Simulation summary

SnSe3 in P21/m / rMS-RPBEl (remark: doubtful: it relaxed to a cell whose proportions differ from the given one's by over 8%) / calculated min. direct gap 0.375 eV
NiPt2Ta in Pmmn, (100) surface, 8.8 Å film / r2SCAN+rVV10 / density of electronic states g(E) within roughly 0.2 eV on either side of the Fermi level 0.597 states/eV per atom
Rh6Mn2B in Fm-3m / r²SCAN / density of electronic states g(E) within roughly 0.4 eV on either side of the Fermi level 0.966 states/eV per atom / spin polarisation of the electronic states near the Fermi level 29.55 % / maximum atom-resolved spin moment 4.145 Bohr magnetons
delta-WN in P-6m2, Y substituting for W, 1 in 18 / r²SCAN / lattice constant a 2.868 Å / average distance from the impurity site to the 6 nearest atoms 2.318 Å
Sn3Si11C2 in P3m1, Ge substituting for Sn (site 1 of 3), 1 in 9 / HSEsol / density of electronic states g(E) within roughly 0.4 eV on either side of the Fermi level 0.057 states/eV per atom
Nb4O5 in P42/nmc, vanadium substituting for Nb, 1 in 16 / r²SCAN / density of electronic states g(E) within roughly 0.4 eV on either side of the Fermi level 0.313 states/eV per atom
LiAgMn2TiSe6 in P312 / r2SCAN+rVV10 / density of electronic states g(E) within roughly 0.4 eV on either side of the Fermi level 0.341 states/eV per atom / spin polarisation of the electronic states near the Fermi level 89.46 % / maximum atom-resolved spin moment 4.161 Bohr magnetons
AlB2-type ZrB2, Au substituting for Zr, 1 in 8 / PBEsol / ΔE_sub 6.40 eV
Mn2GeI6, neutral antisite Mn on the Ge sublattice in a sheet, 36-atom cell / HSEsol (remark: not the ground state) / electron affinity χ 3.10 eV
luzonite Cu3AsS4, Sn substituting for Cu (site 1 of 2), 1 in 12 / PBEsol / ΔE_sub 0.87 eV
TaNaOCl4 in C2/m, 2D slab, 1 layer / HSE06+D3 / calculated Eg 4.22 eV
CuBaSbTe3 in P21/m / PBEsol / shortest interatomic distance 2.597 Å
Ti2PbSrO6 in P-1, neutral Ti vacancy (site 1 of 2), 40-atom cell / r²SCAN / maximum atom-resolved spin moment 0.886 Bohr magnetons
ZnCd2Te3 in C2 / PBEsol / mh* (harmonic average over directions) 0.158 m0 / GH 16.75 GPa / Young's modulus (Voigt–Reuss–Hill average) 44.59 GPa / Poisson's ratio (Hill) 0.331 / longitudinal acoustic velocity (polycrystalline average) 3.373 km s⁻¹
W2ZnMgN4 in Imm2 / LDA (remark: doubtful: it includes the strain energy of another functional's geometry) / formation energy referenced to the P63/mmc phases of MgWN2 and ZnWN2 -6.052 meV atom⁻¹
Ir3W in Pm-3m, (111) surface, 4.5 Å film / SOGGA / work function φ 5.29 eV
FeCaC in P4/nmm / PBEsol / bulk modulus K 68 GPa
TiS3 in Cmcm / HSE06+D3 / lattice constant a 4.942 Å / b lattice parameter 17.93 Å / lattice parameter c 3.379 Å / theoretical density 3.196 g cm⁻³ / ⟨dNN⟩ 2.227 Å / average layer spacing d_avg 8.963 Å [experimental value: TiS3 (P21/m): density = 3.22 g/cm³ (pycnometry)]
Al2WNb3C2 in P3m1, neutral Al vacancy (next to 6 Al and 6 Nb), 32-atom cell / PBEsol / density of electronic states g(E) within roughly 0.4 eV on either side of the Fermi level 0.466 states/eV per atom
Zn3Hg4Te7 in Cm, In substituting for Hg (site 4 of 4), 1 in 12 / HSE06 (remark: doubtful) / ΔE_sub 0.49 eV
AlPtO4 in I41md, neutral antisite Pt on the Al sublattice, 24-atom cell, from the pure elements / LDA (remark: doubtful: it includes the strain energy of another functional's geometry) / defect formation enthalpy ΔHf 6.12 eV
Al3InAs2Sb2 in R3m / optB86b-vdW / calculated Eg 0.40 eV
YSc2GaO in Cmcm / r2SCAN+rVV10 / formation enthalpy -1.63 eV atom⁻¹
Pd4Se5S3 in R3 / PBEsol / cell volume per atom 18.4 A^3/atom
InAgAuY in F-43m / PET-OMAD-S (machine-learned potential) (remark: without LO-TO splitting) / highest phonon wavenumber at q = 0 (without LO–TO splitting) 159 cm-1
Ni2TeSe3 in R-3m, sheet, 1 layer / optPBE-vdW / formation enthalpy -0.13 eV atom⁻¹
AlInSr3Si2 in Imm2, (010) surface, 11.9 Å film / r²SCAN / calculated Eg 0.00 eV
TiZr5N6 in P-3m1, neutral N vacancy (site 1 of 3), 36-atom cell / r²SCAN / density of electronic states g(E) within roughly 0.4 eV on either side of the Fermi level 0.354 states/eV per atom
AgSbS in Pnma, (100) surface, 18.5 Å film / HSE06 / electron affinity χ 4.22 eV
PtPdCaGe2 in P4/nmm, (100) surface, 4.3 Å film / PET-MAD-S 1.6 (machine-learned potential) / γ_surf 0.93 J m-2
La2Mg5Ca in I4/mmm / HSE06 (remark: doubtful: it includes the strain energy of another functional's geometry) / formation enthalpy -0.09 eV atom⁻¹
chalcopyrite AlCuS2, Au substituting for Al, 1 in 8 / LDA (remark: doubtful) / total spin magnetic moment of the cell 0.448 Bohr magnetons / maximum atom-resolved spin moment 0.039 Bohr magnetons